1. SmThN2 [R-3m], gap: HSE06: PBEsol, with independent particles thickness for an optical density of 3 at 193 nm 57 nm, film's refractive index n at 193 nm 2.44, film's extinction coefficient k at 193 nm 1.81
2. Zr2Pd2In [P4/mbm], gap: HSE06: r²SCAN, with independent particles thickness for an optical density of 3 at 193 nm 47 nm, film's refractive index n at 193 nm 1.29, film's extinction coefficient k at 193 nm 2.36
3. Co3Al2B2 [Cmmm], gap: HSE06: r²SCAN, with independent particles thickness for an optical density of 3 at 193 nm 48 nm, film's refractive index n at 193 nm 2.44, film's extinction coefficient k at 193 nm 2.16
4. Ni3InH [Pm-3m], gap: HSE06: r²SCAN, with independent particles thickness for an optical density of 3 at 193 nm 62 nm, film's refractive index n at 193 nm 1.95, film's extinction coefficient k at 193 nm 1.72
5. GaRuO4 [P21/c], gap: HSE06: r²SCAN with the gap of HSE06, with independent particles thickness for an optical density of 3 at 193 nm 97 nm, film's refractive index n at 193 nm 2.31, film's extinction coefficient k at 193 nm 1.07
6. Fe2NiB [Pnma], gap: HSE06: r²SCAN, with independent particles thickness for an optical density of 3 at 193 nm 59 nm, film's refractive index n at 193 nm 1.48, film's extinction coefficient k at 193 nm 1.86
7. Ti3V2Ge3 [P63/mcm], gap: HSE06: PBEsol, with independent particles thickness for an optical density of 3 at 193 nm 41 nm, film's refractive index n at 193 nm 2.27, film's extinction coefficient k at 193 nm 2.52
8. MgZr8 [I4/mmm], gap: HSE06: PBEsol, with independent particles thickness for an optical density of 3 at 193 nm 63 nm, film's refractive index n at 193 nm 0.80, film's extinction coefficient k at 193 nm 1.82